According to r²SCAN, an O atom (bonded to 2 In and 1 Ga; 2.71 Å from the defect) at an O vacancy holding two H (charge 0; as two H on metals; the missing O was bonded to 2 Ga and 1 Zn; nearest metals Ga at 1.7 Å, Ga at 1.9 Å, Zn at 2.0 Å, Zn at 3.8 Å and In at 3.9 Å) in amorphous InGaZnO4 (remark: not checked against measurements; a learned potential made the glass; with the core hole its sign may differ) has an initial-state O 1s core-level binding energy shift relative to the O average in the defect-free film of -0.01 eV and an initial-state oxygen 1s core-electron binding energy minus that of the same atom without the defect of 0.11 eV.